Gd$_{2}$RhGa$_{4}$Ge$_{2}$ in I4/mmm, no. 139, 155Gd Mössbauer resonance by DFT-r2SCAN -> δ(Gd) relative to the SmPd$_{3}$ source 0.58 mm/s, eQV_zz(Gd) -0.23 mm/s, gadolinium electric field gradient (V$_{zz}$) -0.53 ×10²¹ V/m², quadrupole asymmetry parameter for gadolinium 0.67
GdVO3 in P-1, 155Gd Mössbauer spectrum by DFT-r2SCAN -> δ(Gd) relative to the SmPd$_{3}$ source 0.48 mm/s, eQV_zz(Gd) 5.48 mm/s, gadolinium electric field gradient (V$_{zz}$) 12.4 ×10²¹ V/m², quadrupole asymmetry parameter for gadolinium 0.15
Gd$_{3}$AlVS$_{7}$ in P6$_{3}$, no. 173, 155Gd Mössbauer resonance by DFT-r2SCAN -> δ(Gd) relative to the SmPd$_{3}$ source 0.59 mm/s, eQV_zz(Gd) -5.31 mm/s, gadolinium electric field gradient (V$_{zz}$) -12.1 ×10²¹ V/m²
type III KGdP$_{4}$O$_{12}$, 155Gd Mössbauer resonance by DFT-r2SCAN -> δ(Gd) relative to the SmPd$_{3}$ source 0.62 mm/s, eQV_zz(Gd) 2.08 mm/s, gadolinium electric field gradient (V$_{zz}$) 4.72 ×10²¹ V/m², quadrupole asymmetry parameter for gadolinium 0.73
TlGdMnSe$_{3}$ in Cmcm, no. 63, 155Gd Mössbauer resonance by r2SCAN+rVV10 -> δ(Gd) relative to the SmPd$_{3}$ source 0.52 mm/s, eQV_zz(Gd) 3.06 mm/s, gadolinium electric field gradient (V$_{zz}$) 6.95 ×10²¹ V/m², quadrupole asymmetry parameter for gadolinium 0.37
Na2GdIO6 in P21/c, 155Gd Mössbauer spectrum by DFT-r2SCAN -> δ(Gd) relative to the SmPd$_{3}$ source 0.52 mm/s, eQV_zz(Gd) 1.99 mm/s, gadolinium electric field gradient (V$_{zz}$) 4.53 ×10²¹ V/m², quadrupole asymmetry parameter for gadolinium 0.95
Eu$_{3}$GdV$_{4}$O$_{16}$ in C222, no. 21, 155Gd Mössbauer resonance by DFT-r2SCAN -> δ(Gd) relative to the SmPd$_{3}$ source 0.60 mm/s, eQV_zz(Gd) 2.37 mm/s, gadolinium electric field gradient (V$_{zz}$) 5.38 ×10²¹ V/m², quadrupole asymmetry parameter for gadolinium 0.29
SrGdCoO$_{4}$ in I4mm, no. 107, 155Gd Mössbauer resonance by DFT-r2SCAN -> δ(Gd) relative to the SmPd$_{3}$ source 0.60 mm/s, eQV_zz(Gd) -5.88 mm/s, gadolinium electric field gradient (V$_{zz}$) -13.3 ×10²¹ V/m², quadrupole asymmetry parameter for gadolinium 0.00
Li2LaGdF8 in I-4, 155Gd Mössbauer spectrum by DFT-r2SCAN -> δ(Gd) relative to the SmPd$_{3}$ source 0.61 mm/s, eQV_zz(Gd) -2.57 mm/s, gadolinium electric field gradient (V$_{zz}$) -5.84 ×10²¹ V/m², quadrupole asymmetry parameter for gadolinium 0.00
Sr2GdMoO6 in P21/c, 155Gd Mössbauer spectrum by DFT-r2SCAN -> δ(Gd) relative to the SmPd$_{3}$ source 0.45 mm/s, eQV_zz(Gd) 3.36 mm/s, gadolinium electric field gradient (V$_{zz}$) 7.64 ×10²¹ V/m², quadrupole asymmetry parameter for gadolinium 0.52
Gd$_{3}$GaO in Pm$\bar{3}$m, no. 221, 155Gd Mössbauer resonance by DFT-r2SCAN -> δ(Gd) relative to the SmPd$_{3}$ source 0.44 mm/s, eQV_zz(Gd) -5.85 mm/s, gadolinium electric field gradient (V$_{zz}$) -13.3 ×10²¹ V/m², quadrupole asymmetry parameter for gadolinium 0.16
double perovskite NaGdMgWO$_{6}$, 155Gd Mössbauer resonance by DFT-r2SCAN -> δ(Gd) relative to the SmPd$_{3}$ source 0.57 mm/s, eQV_zz(Gd) -5.05 mm/s, gadolinium electric field gradient (V$_{zz}$) -11.5 ×10²¹ V/m², quadrupole asymmetry parameter for gadolinium 0.09
gadolinium oxyselenide in P$\bar{3}$m1, no. 164, 155Gd Mössbauer resonance by DFT-r2SCAN -> δ(Gd) relative to the SmPd$_{3}$ source 0.52 mm/s, eQV_zz(Gd) -0.33 mm/s, gadolinium electric field gradient (V$_{zz}$) -0.75 ×10²¹ V/m², quadrupole asymmetry parameter for gadolinium 0.01
Gd2Hf2O7 in Fd-3m, 155Gd Mössbauer spectrum by DFT-r2SCAN -> δ(Gd) relative to the SmPd$_{3}$ source 0.62 mm/s, eQV_zz(Gd) -8.83 mm/s, gadolinium electric field gradient (V$_{zz}$) -20.1 ×10²¹ V/m², quadrupole asymmetry parameter for gadolinium 0.00
BaGdAgTe$_{2}$Se in Cmcm, no. 63, 155Gd Mössbauer resonance by r2SCAN+rVV10 -> δ(Gd) relative to the SmPd$_{3}$ source 0.57 mm/s, eQV_zz(Gd) -1.28 mm/s, gadolinium electric field gradient (V$_{zz}$) -2.90 ×10²¹ V/m², quadrupole asymmetry parameter for gadolinium 0.94
Rb3GdBr2Cl4 in C2, No. 5, Gd-155 Moessbauer spectrometry by r2SCAN+rVV10 -> δ(Gd) relative to the SmPd$_{3}$ source 0.53 mm/s, eQV_zz(Gd) -1.92 mm/s, gadolinium electric field gradient (V$_{zz}$) -4.36 ×10²¹ V/m², quadrupole asymmetry parameter for gadolinium 0.13
GdNiAl$_{2}$ in Cmcm, no. 63, 155Gd Mössbauer resonance by DFT-r2SCAN -> δ(Gd) relative to the SmPd$_{3}$ source 0.35 mm/s, eQV_zz(Gd) -6.45 mm/s, gadolinium electric field gradient (V$_{zz}$) -14.6 ×10²¹ V/m², quadrupole asymmetry parameter for gadolinium 0.95
gadolinium niobate in P2/c, no. 13, 155Gd Mössbauer resonance by DFT-r2SCAN -> δ(Gd) relative to the SmPd$_{3}$ source 0.57 mm/s, eQV_zz(Gd) -2.94 mm/s, gadolinium electric field gradient (V$_{zz}$) -6.69 ×10²¹ V/m², quadrupole asymmetry parameter for gadolinium 0.69
GdMoO$_{4}$ in I4$_{1}$/amd, no. 141, 155Gd Mössbauer resonance by DFT-r2SCAN -> δ(Gd) relative to the SmPd$_{3}$ source 0.63 mm/s, eQV_zz(Gd) 6.01 mm/s, gadolinium electric field gradient (V$_{zz}$) 13.7 ×10²¹ V/m², quadrupole asymmetry parameter for gadolinium 0.00
GdNi2Sn2 in P4/nmm, 155Gd Mössbauer spectrum by DFT-r2SCAN -> δ(Gd) relative to the SmPd$_{3}$ source 0.62 mm/s, eQV_zz(Gd) 1.58 mm/s, gadolinium electric field gradient (V$_{zz}$) 3.58 ×10²¹ V/m², quadrupole asymmetry parameter for gadolinium 0.05
La4GdSe5 in R-3m, No. 166, Gd-155 Moessbauer spectrometry by r2SCAN+rVV10 -> δ(Gd) relative to the SmPd$_{3}$ source 0.72 mm/s, eQV_zz(Gd) 0.62 mm/s, gadolinium electric field gradient (V$_{zz}$) 1.40 ×10²¹ V/m², quadrupole asymmetry parameter for gadolinium 0.40
CsGdCdSe$_{3}$ in Cmcm, no. 63, 155Gd Mössbauer resonance by r2SCAN+rVV10 -> δ(Gd) relative to the SmPd$_{3}$ source 0.53 mm/s, eQV_zz(Gd) 3.25 mm/s, gadolinium electric field gradient (V$_{zz}$) 7.38 ×10²¹ V/m², quadrupole asymmetry parameter for gadolinium 0.47
KGdNiO$_{3}$ in Cmcm, no. 63, 155Gd Mössbauer resonance by DFT-r2SCAN -> δ(Gd) relative to the SmPd$_{3}$ source 0.50 mm/s, eQV_zz(Gd) 9.27 mm/s, gadolinium electric field gradient (V$_{zz}$) 21.1 ×10²¹ V/m², quadrupole asymmetry parameter for gadolinium 0.61
gadolinium aluminate in R$\bar{3}$c, no. 167, 155Gd Mössbauer resonance by DFT-r2SCAN -> δ(Gd) relative to the SmPd$_{3}$ source 0.59 mm/s, eQV_zz(Gd) 6.13 mm/s, gadolinium electric field gradient (V$_{zz}$) 13.9 ×10²¹ V/m², quadrupole asymmetry parameter for gadolinium 0.00
Tl$_{3}$GdS$_{3}$ in P2$_{1}$/m, no. 11, 155Gd Mössbauer resonance by r2SCAN+rVV10 -> δ(Gd) relative to the SmPd$_{3}$ source 0.48 mm/s, eQV_zz(Gd) 1.33 mm/s, gadolinium electric field gradient (V$_{zz}$) 3.02 ×10²¹ V/m², quadrupole asymmetry parameter for gadolinium 0.28
Ba2GdNbO6 in Fm-3m, 155Gd Mössbauer spectrum by DFT-r2SCAN -> δ(Gd) relative to the SmPd$_{3}$ source 0.43 mm/s, eQV_zz(Gd) 0.00 mm/s
GdAgP$_{4}$O$_{12}$ in P2$_{1}$/c, no. 14, 155Gd Mössbauer resonance by DFT-r2SCAN -> δ(Gd) relative to the SmPd$_{3}$ source 0.62 mm/s, eQV_zz(Gd) 4.62 mm/s, gadolinium electric field gradient (V$_{zz}$) 10.5 ×10²¹ V/m², quadrupole asymmetry parameter for gadolinium 0.68
GdSb$_{2}$ in Cmce, no. 64, 155Gd Mössbauer resonance by r2SCAN+rVV10 -> δ(Gd) relative to the SmPd$_{3}$ source 0.61 mm/s, eQV_zz(Gd) 1.97 mm/s, gadolinium electric field gradient (V$_{zz}$) 4.48 ×10²¹ V/m², quadrupole asymmetry parameter for gadolinium 0.59
CsGdAuTe3 in Cmcm, 155Gd Mössbauer spectrum by r2SCAN+rVV10 -> δ(Gd) relative to the SmPd$_{3}$ source 0.55 mm/s, eQV_zz(Gd) -2.72 mm/s, gadolinium electric field gradient (V$_{zz}$) -6.19 ×10²¹ V/m², quadrupole asymmetry parameter for gadolinium 0.70
GdNi$_{2}$P$_{2}$ in I4/mmm, no. 139, 155Gd Mössbauer resonance by DFT-r2SCAN -> δ(Gd) relative to the SmPd$_{3}$ source 0.60 mm/s, eQV_zz(Gd) -1.28 mm/s, gadolinium electric field gradient (V$_{zz}$) -2.91 ×10²¹ V/m², quadrupole asymmetry parameter for gadolinium 0.01
GdSbTe$_{3}$ in R3m, no. 160, 155Gd Mössbauer resonance by r2SCAN+rVV10 -> δ(Gd) relative to the SmPd$_{3}$ source 0.49 mm/s, eQV_zz(Gd) -0.02 mm/s, gadolinium electric field gradient (V$_{zz}$) -0.04 ×10²¹ V/m², quadrupole asymmetry parameter for gadolinium 0.39
Gd2Co3Ga9 in Cmcm, 155Gd Mössbauer spectrum by DFT-r2SCAN -> δ(Gd) relative to the SmPd$_{3}$ source 0.55 mm/s, eQV_zz(Gd) 0.20 mm/s, gadolinium electric field gradient (V$_{zz}$) 0.46 ×10²¹ V/m², quadrupole asymmetry parameter for gadolinium 0.40